Simulation summary

- an O vacancy near the interface of SiO2 on Si(001), 1.1 Å into the amorphous SiO2 from interface 1: HISS (remark: one site in one model; a metastable level in HSE06; the same calculation in HSE06 missed its lab check) +2/+1 trap level above the silicon valence band edge 0.70 eV
- O vacancy with added 2 H near the interface of HfO2/SiO2 on Si(001) (model 2), 0.0 Å below the upper SiO$_2$/Si(001) interface (interface 1), in the Si: HISS (remark: one site in one model; one charge is only metastable; the same calculation in HSE06 missed its lab check) +2/0 trap level above the silicon valence band edge -0.28 eV, +1/0 trap level above the silicon valence band edge -1.19 eV